| compound | space group | functional | result |
|---|---|---|---|
| Pd5AuZn4 | No. 123 | r2SCAN | elastic tensor component C11 227 GPa; elastic tensor component C12 113 GPa; elastic tensor component C13 149 GPa; elastic tensor component C33 187 GPa; elastic tensor component C44 82.9 GPa; elastic tensor component C66 58.6 GPa |
| charge-disproportionated calcium ferrate(IV) | - | HSE06 | smallest eigenvalue of the electron effective-mass tensor 0.44 m_0; maximum electron effective mass m*e,max over all directions 0.59 m_0; electron DOS effective mass 1.1 m_0; effective density of states in the conduction band at room temperature 2.8e+19 per cm³ |
| BaCoNiP2 | I-4m2 | r2SCAN | average volume per atom 18.1 Å³/atom |
| Zr12TaIn3 | P4/mmm | r2SCAN | L* value 80; CIELAB a* 0.00; CIELAB yellow-blue coordinate b* 3; metric chroma C*ab 3 |
| C20H22Cl2N2O6PdS2 | No. 2 | r2SCAN+rVV10 | average Bader charge of Cl -0.58 e |
| ordered Hf1.5Zr0.5Mn | No. 123 | r2SCAN | theoretical Eg^SOC 0.00 eV |
| CdCr2SeS3 | Imm2 | HSE06 | theoretical energy gap 1.73 eV |
| Mg3HfZr2N6 | No. 12 | HSE06 | theoretical direct band gap 2.41 eV; theoretical Eg^SOC 2.04 eV; theoretical smallest direct gap including spin–orbit coupling (SOC) 2.40 eV |
| SnTaV2O8 | No. 65 | r2SCAN+U | imaginary part of the interband dielectric function at 3 eV 1.8; imaginary part of the interband dielectric function at 5 eV 3.8 |
| Rb2Ag2US4 | No. 12 | r2SCAN+rVV10 | electron DOS effective mass 2.4 m_0; effective density of states in the conduction band at room temperature 9.6e+19 per cm³; ΔE to next CB (same spin) 0.12 eV; exchange splitting between the conduction band minima of the two spin channels 0.77 eV; hole eff. mass 2.5 m_0; valence-band density-of-states effective mass 3.1 m_0 |
| C15H8Br2O3 | No. 2 | r2SCAN+rVV10 | average Bader volume per C atom 9.7 Å³; average Bader volume per H atom 6.0 Å³; average Bader volume per O atom 16.0 Å³; average Bader volume per Br atom 38.2 Å³ |
| BaCaPt2Sn2 | P-3m1 | r2SCAN | average Bader charge of Ba 1.34 e; average Bader charge of Ca 1.36 e; average Bader charge of Pt -1.44 e; average Bader charge of Sn 0.09 e |